Simulation summary

ZrSe3, 2D form by r2SCAN+rVV10 => valence band maximum below the vacuum level 5.66 eV